First-principles data

When Ga3Au4 [I4/mmm, #139] is calculated with r2SCAN meta-GGA, the real part ε1 of the complex permittivity for 633 nm light is -17 and the imaginary part of the dielectric function at 633 nm is 25. When BiAl2Au5 [Immm, #71] is calculated with r2SCAN meta-GGA, the average volume per atom is 19.7 Å3/atom. We ran r2SCAN meta-GGA on CuPt3La2Sb4 [P-4m2, #115] and found that its density of electronic states at εF is 0.28 per eV per atom. We ran r2SCAN meta-GGA on MnMo5 [Cmmm, #65] and found that its Vzz(Mn) is 0.07 ×10²¹ V/m², its η of the EFG at Mn is 0.72, its magnitude of the Mn quadrupole coupling constant is 0.577 MHz and its highest pure quadrupole resonance frequency of manganese is 0.160 MHz. When U(P2S6)2 [I41/a] is calculated with r²SCAN+rVV10, the onset of opposite-spin states below the top of the valence band is 0.64 eV and the energy separation between the spin-up and spin-down conduction band minima is 0.83 eV. We ran r2SCAN meta-GGA on Al3Au4Cu [I4/mmm, #139] and found that its Vzz(Cu) is -0.09 ×10²¹ V/m², its η of the EFG at Cu is 0.00, its magnitude of the Cu quadrupole coupling constant is 0.504 MHz and its highest pure quadrupole resonance frequency of copper is 0.252 MHz. We ran r2SCAN meta-GGA on GaNi7B2 [I4/mmm, #139] and found that its absorptive part of the interband relative permittivity at 0.5 eV is 71, its absorptive part of the interband relative permittivity at 0.75 eV is 74, its absorptive part of the interband relative permittivity at 1 eV is 53, its absorptive part of the interband relative permittivity at 1.25 eV is 38, its absorptive part of the interband relative permittivity at 1.5 eV is 33 and its absorptive part of the interband relative permittivity at 2 eV is 21. When Au2ZrSc [P4/mmm, #123] is calculated with r2SCAN meta-GGA, the mean atoms-in-molecules (AIM) charge on Sc is 1.67 e, the mean atoms-in-molecules (AIM) charge on Zr is 1.52 e and the mean atoms-in-molecules (AIM) charge on Au is -1.59 e.